Computed values

| Crystal | Symmetry | Case | Method | Result |
|---|---|---|---|---|
| MoWN2 | P-6m2, No. 187 | - | DFT-PBEsol | average DOS within approximately ±0.2 eV of the Fermi level 0.664 states/eV per atom; ⟨v_F⟩ 4.756 10⁵ m/s |
| Pd2NiGa | P4/mmm, No. 123 | - | DFT-r2SCAN | average DOS within approximately ±0.2 eV of the Fermi level 0.632 states/eV per atom; ⟨v_F⟩ 3.324 10⁵ m/s; spin polarization around the Fermi energy -67.13 %; Voigt–Reuss–Hill shear modulus 63.91 GPa; isotropic Young's modulus in the Voigt–Reuss–Hill (VRH) scheme 171.5 GPa; second-order elastic constant C11 247.0 GPa |
| TiRh2 | Cmmm, No. 65 | (001) plane strained biaxially by +1%, remaining dimensions unchanged | BLYP | average DOS within approximately ±0.2 eV of the Fermi level 0.768 states/eV per atom; energy relative to the unstrained structure 3.820 meV atom⁻¹; direction-averaged in-plane stress σ_ip (positive for tension) 3.839 GPa |
| Cd2Y | Fd-3m, No. 227 | lattice fixed to that of Mg2Y | MS2 | average DOS within approximately ±0.2 eV of the Fermi level 0.951 states/eV per atom |